Calculated properties

formula; symmetry; system; functional; remark; result
Na4H4TeS3; Cm; -; MACE-MPA-0+D3(BJ) (machine-learned potential); -; ΔE_f -0.56 eV per atom
KLi2F3; I4/mmm; -; DFT (PBEsol); -; ΔE_f -2.86 eV per atom
PtPdAgAl; P4mm; -; PET-OMat-S (machine-learned potential); -; average volume per atom 15.5 Å^3/atom
RbNaMgO2; C2/c; -1.5% biaxial strain in the (001) plane; DFT (PBEsol); -; "strain energy per atom 2.171 meV per atom; average in-plane stress (σ_xx + σ_yy)/2 (tensile > 0) -1.486 GPa"
AuIrO2; P6_3/mmc; -; RPA@r²SCAN; -; ΔE_f -0.36 eV per atom
ottemannite (ditin trisulfide); Pnma; +1.5% uniaxial deformation along [010]; PET-MAD-S 1.6 (machine-learned potential); without LO-TO splitting; top zone-centre optical mode 322 cm-1
Pb3Cd2S2Se3; R3m; -; r2SCAN meta-GGA; without LO-TO splitting; top zone-centre optical mode 234 cm-1
ordered Mg0.25Zn0.75Te0.25S0.5Se0.25; Amm2; -; r²SCAN+rVV10; -; "direction-averaged hole mass m_h (harmonic mean) 0.433 m₀; energy of mixing ΔE_mix (reference states: MgZn3S3Se and MgZn3Te3Se, both in space group Amm2) 59.93 meV per atom"
AgLa2Y; P4/mmm; -; DFT (PBEsol); -; bulk modulus B 41 GPa
D1a Ni4W; -; -; DFT (PBEsol); -; minimum optical phonon frequency ω_min at the Γ point (imaginary modes negative) 182.2 cm-1
Sr2SnTe3; Immm; -; DFT (PBEsol); -; "polycrystalline shear modulus in the Voigt-Reuss-Hill approximation 21.45 GPa; Young's modulus (Voigt–Reuss–Hill average) 54.31 GPa; Poisson's ratio from the Hill-averaged bulk and shear moduli 0.266; polycrystalline longitudinal sound velocity 3.529 km s⁻¹; v_t (polycrystal) 1.993 km s⁻¹"
ordered CaZnGe0.5Sn0.5; P-6m2; in the Sr2Zn2GeSn lattice; r2SCAN meta-GGA; without LO-TO splitting; top zone-centre optical mode 211 cm-1
NbVW; P-3m1; [0001], [1-100] shear strain component = +5.4%; HSE06 hybrid DFT; -; minimum optical phonon frequency ω_min at the Γ point (imaginary modes negative) 130.1 cm-1
CaOF; C2/m; -; DFT-LDA; doubtful: it includes the strain energy of another functional's geometry; ΔE_f -3.31 eV per atom
HfB; P21/m; -; BEEF-vdW; -; electronic DOS in a window of about ±0.4 eV centered on the Fermi energy 0.522 states/eV per atom
YScGe2; Pm; -; vdW-DF2; -; average volume per atom 22.8 Å^3/atom